First-principles data

Q: What does DD-r²SCAN give for Cl on C's site next to interstitial H in 4H-SiC (P63mc) (in its lowest form at each charge) (remark: not checked against measurements)?
A: The lowest diagonal component of the elastic dipole tensor in its principal axes, for charge state +2 and a Fermi level at the valence band edge (positive if it swells the crystal) is 13.1 eV, the middle eigenvalue of the elastic dipole tensor, charge state +2, E_F at the valence band maximum (positive for lattice expansion) is 21.6 eV and the most positive principal value of the elastic dipole tensor for charge state +2, Fermi level pinned at the VBM (positive for an expansive defect) is 22.9 eV.

Q: What does r2SCAN give for a Ta-on-Hf substitution in monoclinic HfO2 (in its lowest form at each charge) (remark: the supercell may bias an open shell's anisotropy; not checked against measurements)?
A: The lowest diagonal component of the elastic dipole tensor in its principal axes, for charge state -1 and a Fermi level at the valence band edge (positive if it swells the crystal) is -1.7 eV, the middle eigenvalue of the elastic dipole tensor, charge state -1, E_F at the valence band maximum (positive for lattice expansion) is -0.6 eV and the most positive principal value of the elastic dipole tensor for charge state -1, Fermi level pinned at the VBM (positive for an expansive defect) is 6.0 eV.

Task: estimate the RPBE result for the Co–vacancy pair in Ir (in the lowest form on its migration path) (remark: the same calculation in PBEsol missed its lab check).
Answer: P_min, lowest principal value of the elastic dipole tensor P_ij (P > 0 for expansion) -17.0 eV, second-largest principal component of the elastic dipole tensor (positive if the defect expands the lattice) -16.8 eV and P_1 (elastic dipole principal values ordered P_1 ≥ P_2 ≥ P_3, positive for dilatation of the crystal) -15.6 eV

Task: estimate the r2SCAN result for Zr at an interstitial site in diamond (C) (in the lowest form on its migration path) (remark: depends on the cell's size; this method missed its lab check).
Answer: minimum principal component of the elastic dipole tensor for q = 0 (positive = expansive) 52.7 eV, median of the three elastic dipole tensor eigenvalues for the defect with charge 0 (positive when the crystal tends to expand) 62.6 eV and largest eigenvalue of the defect force-dipole tensor at charge 0 (positive when the defect expands the lattice) 122.6 eV

Q: What does DD-r²SCAN give for Mn on Zr's site in monoclinic ZrO2 (P21/c) (in its lowest form at each charge) (remark: the supercell may bias an open shell's anisotropy; not checked against measurements)?
A: The minimum principal component of the elastic dipole tensor for q = 0 (positive = expansive) is -18.1 eV, the median of the three elastic dipole tensor eigenvalues for the defect with charge 0 (positive when the crystal tends to expand) is -6.7 eV and the largest eigenvalue of the defect force-dipole tensor at charge 0 (positive when the defect expands the lattice) is -1.5 eV.

Q: What does r2SCAN give for a defect pair of a C-on-O substitution and a C-on-O substitution in bixbyite In2O3 (No. 206) (in its lowest form at each charge) (remark: not checked against measurements)?
A: The lowest diagonal component of the elastic dipole tensor in its principal axes, for charge state +4 and a Fermi level at the valence band edge (positive if it swells the crystal) is 22.3 eV, the middle eigenvalue of the elastic dipole tensor, charge state +4, E_F at the valence band maximum (positive for lattice expansion) is 23.9 eV and the most positive principal value of the elastic dipole tensor for charge state +4, Fermi level pinned at the VBM (positive for an expansive defect) is 26.5 eV.

Task: estimate the r2SCAN result for a defect pair of a vacancy on the Si sublattice and a P-on-Si substitution in CaF2-type CoSi2 (in the lowest form on its migration path) (remark: not checked against measurements).
Answer: P_min, lowest principal value of the elastic dipole tensor P_ij (P > 0 for expansion) -8.5 eV, second-largest principal component of the elastic dipole tensor (positive if the defect expands the lattice) -7.8 eV and P_1 (elastic dipole principal values ordered P_1 ≥ P_2 ≥ P_3, positive for dilatation of the crystal) -6.9 eV

Q: What does r2SCAN give for H at an interstitial site in ordered Hf0.5Zr0.5O2 (No. 7) (an ordered alloy, in its lowest form at each charge) (remark: not checked against measurements)?
A: The lowest diagonal component of the elastic dipole tensor in its principal axes, for charge state -1 and a Fermi level at the valence band edge (positive if it swells the crystal) is -2.0 eV, the middle eigenvalue of the elastic dipole tensor, charge state -1, E_F at the valence band maximum (positive for lattice expansion) is 5.9 eV and the most positive principal value of the elastic dipole tensor for charge state -1, Fermi level pinned at the VBM (positive for an expansive defect) is 9.1 eV.